According to scalar-relativistic r2SCAN, a free pair of neutral neon and xenon atoms (collision: head-on, energy: CM frame, electronic state: lowest found) (remark: this method missed its lab check on noble gases' repulsion below 80 eV) has a distance of closest approach (at 1 eV) of 2.353 Å, a distance of closest approach (at 3 eV) of 2.034 Å, a distance of closest approach (at 10 eV) of 1.652 Å, a distance of closest approach (at 30 eV) of 1.296 Å, a distance of closest approach (at 100 eV) of 0.990 Å and a distance of closest approach (at 300 eV) of 0.753 Å.
At the scalar-relativistic MP2 level, a free pair of neutral beryllium and argon atoms (collision: head-on, energy: CM frame, electronic state: lowest found) (remark: not checked against measurements) shows a distance of closest approach (at 1 eV) of 2.138 Å, a distance of closest approach (at 3 eV) of 1.623 Å, a distance of closest approach (at 10 eV) of 1.261 Å, a distance of closest approach (at 30 eV) of 0.995 Å, a distance of closest approach (at 100 eV) of 0.696 Å and a distance of closest approach (at 300 eV) of 0.4519 Å.
At the scalar-relativistic PBE0 level, a free pair of neutral iron and strontium atoms (collision: head-on, energy: CM frame, electronic state: lowest found) (remark: not checked against measurements) shows a distance of closest approach (at 1 eV) of 2.136 Å, a distance of closest approach (at 3 eV) of 1.779 Å, a distance of closest approach (at 10 eV) of 1.499 Å, a distance of closest approach (at 30 eV) of 1.262 Å, a distance of closest approach (at 100 eV) of 1.009 Å and a distance of closest approach (at 300 eV) of 0.800 Å.
According to scalar-relativistic Hartree-Fock, a free pair of neutral scandium and strontium atoms (collision: head-on, energy: CM frame, electronic state: lowest found) (remark: not checked against measurements) has a distance of closest approach (at 1000 eV) of 0.562 Å and a distance of closest approach (at 3000 eV) of 0.3861 Å.